{"compound": "α-cristobalite SiO₂(101) with a single-silanol density of 4.9 nm⁻²", "system": "band of the bend of OH bonded to Si (mixed with the Si-O stretch of OH bonded to Si; the higher in wavenumber of 2 such; one mode per cell) at the reacting site before the step O-HfCl3* + N2H4 → O-HfCl2(NHNH2)* + HCl (earlier: HfCl4 binds at O-H and loses Cl as HCl), cell area 1.6 nm²", "method": "PBEsol", "remark": "not checked against measurements; rough, from few k-points", "IR intensity per cell summed over both in-plane directions [km/mol]": 93}
{"compound": "In₂O₃ in non-crystalline form", "system": "one He atom, at one cell's bottleneck, in a ring of 4 In and 4 O atoms, centred 1.68 Å from the nearest atom of the undisturbed glass, closest contact He to O 2.03 Å", "method": "PBE0-D3(BJ) on r2SCAN+rVV10 geometries", "remark": "not checked against measurements; a learned potential made the glass; a lower path may be missing", "activation energy of permeability (peak of the lowest-barrier path across the glass, gas-phase reference) [eV]": 2.00, "diffusion energy barrier ΔE_diff (top of the easiest pathway through the glass, with the lowest-energy site as zero) [eV]": 1.51}
{"compound": "clean InP (110)", "system": "reaction H2Se(g) → SeH* + H* (dissociative adsorption; SeH goes to the In atom and H to the P atom) at two bonded surface atoms (bare In and bare P), 1.47 nm² surface cell", "method": "r2SCAN+rVV10", "zero-point energy correction to the activation energy from the adsorbed state [eV]": -0.07, "zero-point vibrational energy (ZPVE) correction to the TS energy, relative to the separated reactants [eV]": -0.03, "ZPE correction to the adsorption energy of the unreacted adsorbed state [eV]": 0.04, "zero-point energy correction to the reaction energy from the separated reactants to the product [eV]": 0.07}
{"compound": "reaction Hf(MeCp)(NH3)* → Hf(MeCp)(NH2)* + H* on Hf/N-terminated HfN(100)", "method": "harmonic transition-state theory on rev-vdW-DF2", "remark": "this method missed its lab check on barriers; the barrier may be too low, as DFT didn't follow the whole path", "log10 kf(200 °C) in s⁻¹": 10.9, "log10 kf(300 °C) in s⁻¹": 11.1, "log10 kf(400 °C) in s⁻¹": 11.2, "lg(k_rev/s⁻¹) at 300 °C, site-normalised, unit coverages": -6.1}
{"compound": "ligand-exchange pathway from Al(CH₃)₂Cl + GeH₄ to AlH(CH₃)Cl + GeH₃CH₃ in the gas phase", "method": "transition-state theory with Eckart tunneling on CCSD(T)//ωB97X-D3(BJ)", "remark": "not checked against measurements; its basis overbinds saddles with such heavy atoms, so the barrier is probably too low", "log10 k_HPL at 100 °C (k in cm³/molecule/s)": -31.7, "log10 k_HPL at 200 °C (k in cm³/molecule/s)": -27.9, "log10 k_HPL at 300 °C (k in cm³/molecule/s)": -25.4, "log10 k_HPL at 400 °C (k in cm³/molecule/s)": -23.6}
{"compound": "interfacial In in the Ir(111)/Ti-TiN(111) coincidence interface (Ti-terminated TiN)", "system": "on the most open Ir position, 1 solute per 1.02 nm², 16:13 surface-cell ratio, 13.9° in-plane rotation, TiN under 0.8% and 0.8% strain", "method": "r2SCAN", "remark": "not checked against measurements; an idealized interface, with no sites tried inside the TiN", "segregation energy relative to a substitutional site in bulk Ir (negative = favorable segregation) [eV]": 0.27}
{"compound": "the reaction 3 Al(C2H5)3(g) + 1/2 [NiCl2]2(g) → NiAl(s) + 2 Al(C2H5)2Cl(g) + 5/2 C2H4(g) + 5/2 C2H6(g)", "method": "ωB97M-V with measured sublimation enthalpies and rev-vdW-DF2's formation energy of the solid", "remark": "this method missed its lab check", "ΔH_rxn(298 K) [eV]": -3.87}
{"compound": "MgO(100)-supported Re_3 cluster (bare support)", "system": "no reaction with the surface", "method": "PBEsol", "remark": "the same calculation in r2SCAN+rVV10 missed its lab check; the flat form isn't level", "ΔE(upright or heaped − flat-lying) [eV]": -0.09}
{"compound": "zincblende GaP", "space_group": "F4̄3m, no. 216", "system": "antisite Ga on the P sublattice (Ga_P), spin magnetic moments of 3 and 2 μB in charge states +1 and 0, respectively", "method": "HSE06", "remark": "the spin is unsure; such energies were too low in their lab check", "Eem for electron capture at q = +1 (vertical, if radiative) [eV]": 1.48, "vertical absorption energy for exciting an electron from the defect at charge 0 to the conduction band [eV]": 2.08, "photon energy of vertical emission on hole capture at charge 0, if radiative [eV]": 0.18, "vertical photoionization energy for hole emission from charge state +1 [eV]": 0.78}
{"compound": "bare AlN(10-10)", "system": "band of the symmetric C-H stretch of CH3 bonded to N (6 modes per cell) at the reacting site after the step Hf(NMe2)4 → Hf(NMe2)3* + NMe2*, 0.9 nm² cell", "method": "HSE06-D3(BJ)", "remark": "not checked against measurements; this method's intensities are noisy here, and weak ones by twofold or more; the product may have lower forms", "integrated IR absorption intensity per cell, polarised along the surface normal [km/mol]": 88}
{"compound": "Ge₄SeS₃", "space_group": "P1̄, no. 2", "system": "O-for-S substitution (O_S), chemically ordered alloy, 2i site, 3 Ge neighbors, mean bond length 2.43 Å", "method": "DD-RSH-CAM", "O–Ge nearest-neighbour bond length for charge 0 [Å]": 1.98, "O displacement from the ideal lattice site, charge state 0 [Å]": 0.52, "O–Ge nearest-neighbour bond length for charge -2 [Å]": 1.82, "O displacement from the ideal lattice site, charge state -2 [Å]": 0.70}
{"compound": "HfF₄(100) with a single extra HfF₄ formula unit", "system": "reaction HfH* + F* + SiH4(g) → HfH2* + SiH3F(g) at the added Hf atom (originally bonded to 6 F), 1.52 nm² surface cell", "method": "HSE06-D3(BJ)//r2SCAN+rVV10", "remark": "not checked against measurements", "reaction energy of ligand uptake [eV]": 0.95}
{"compound": "the reaction MoOCl4(g) + Si3H8(g) → MoSi2(s) + SiCl4(g) + 3 H2(g) + H2O(g)", "method": "CCSD(T) with measured sublimation enthalpies and rev-vdW-DF2's formation energy of the solid", "ΔH_rxn(298 K) [eV]": -6.28}
{"compound": "(1,3-cyclohexadiene)(methylcyclopentadienyl)iridium adsorbed on Ir(111), with a quarter layer of O in fcc hollows (2×2)", "system": "0.98 intact molecules per nm²", "method": "vdW-DF2", "remark": "partly dissociated, with a bond stretched by over 18%; a bond of the surface opens", "shortest bond length between adsorbate Ir and surface Ir [Å]": 2.69}
{"compound": "SiCl(CH₃)₃(ads) → SiCl(CH₃)₂(ads) + CH₃(ads) on Ni(111)", "method": "RPBE//rev-vdW-DF2", "remark": "a lower path, on which other bonds change too, may exist", "ETS relative to the gas-phase reactant [eV]": 2.23}
{"compound": "(001)-oriented CuCl₂ surface", "system": "reaction Cu(OH)2* → Cu vacancy + Cu(OH)2(g) at a top Cu atom (originally bonded to 4 Cl), 1.67 nm² surface cell", "method": "rev-vdW-DF2//r2SCAN+rVV10", "remark": "not checked against measurements; a lower magnetic state may exist; a structure isn't fully relaxed; its electronic state is in doubt", "E_des of the etch product [eV]": 3.24}
{"compound": "Ir at the Σ13 (510)[001] symmetric tilt grain boundary in bcc Mo", "system": "substituting on the most compressed Mo site, one solute atom per 0.76 nm²", "method": "r2SCAN", "remark": "this method missed its lab check", "segregation energy relative to a substitutional site in bulk Mo (negative = favorable segregation) [eV]": -0.54}
{"compound": "interstitial Fe near the interface of SiO2 on Si(001) (model 2)", "system": "1.5 Å into the Si from interface 1, bonded to 4 O at charge +2, bonded to 6 Si at charge -2", "method": "TASK", "remark": "one site in one model; includes a wider rearrangement of the stack; its rebonding leaves an atom further out short of a bond; the defect moves or rebonds away from this site", "effective correlation energy U (negative for negative-U behavior), charge state -1 [eV]": 0.39}
{"compound": "WSi₂ (C11b), (112)[11̄0] symmetric tilt GB, Mg on W site", "system": "one solute per 0.82 nm² of GB, occupying the most loosely packed W site", "method": "r2SCAN", "remark": "not checked against measurements", "bulk-to-segregation-site energy difference for the solute, substitutional in bulk WSi₂ as reference (negative = exothermic segregation) [eV]": -1.27}
{"compound": "a-Al₂O₃ (7.2 OH/nm²)", "system": "C atom (in a molecule with no bond to the surface; bonded to 2 H and 2 C) of intact adsorbed (2,4-dimethylpentadienyl)(ethylcyclopentadienyl)ruthenium, adsorbed at an areal density of 0.90/nm²", "method": "PBEsol ΔSCF on r2SCAN+rVV10 geometries", "remark": "its lab check passed, but had no case like this; one small patch, and a learned potential made the glass; the surface is metastable, as it has a lower form", "C 1s BE (vs. E_vac of the adsorbate-free surface, one-point calibration to experiment) [eV]": 289.93}
{"compound": "polar orthorhombic (Pca21) HfO₂ with Ca on 6.25% of the cation sites and compensating vacancies on 3.12% of the O sites", "system": "epitaxially strained to the (001) plane of the polar phase at +2% biaxial strain, in its own lowest-energy orientation, single Hf₃₀Ca₂O₆₂ SQS", "method": "LDA", "remark": "not checked against measurements", "ΔE relative to the polar Pca2_1 film [meV per formula unit]": -18.2}
{"compound": "amorphous In-Ga-Zn oxide (In:Ga:Zn = 1:3:6)", "system": "O atom (bonded to 1 In, 1 Ga and 2 Zn at 1.85 to 2.32 Å), defect-free, quenched sample 7", "method": "r2SCAN with semicore states", "remark": "such values missed their lab check; a learned potential made the glass; the sign means little, as η is near 1", "¹⁷O NMR quadrupolar coupling parameter C_Q [MHz]": 3.16}
{"compound": "Ge(111), with one H on each top Ge atom, after adsorbing 1.6 H per nm²", "system": "removal of one surface atom as GeH4(g), 1.25 nm² cell", "method": "rev-vdW-DF2//r2SCAN+rVV10", "remark": "not checked against measurements; a rebuilt layer, which a real surface needn't reach; an upper bound", "removal energy at the easiest site found, with any ligands taken from the surface [eV]": 1.87}
{"compound": "amorphous As2Se3", "system": "reaction As-Se + H2 → As-H + H-Se of one molecule with one As-Se bond, at one 2.46 Å bond picked as typical, with the attacked As bonded to 3 Se, and the leaving Se to 1 Se and 1 As at an angle of 108° to the bond, before the molecule comes", "method": "r2SCAN+rVV10", "remark": "a learned potential made the glass", "atoms-in-molecules (AIM) charge on the As undergoing attack [e]": 0.55, "Bader charge q(Se) of the leaving atom [e]": -0.17}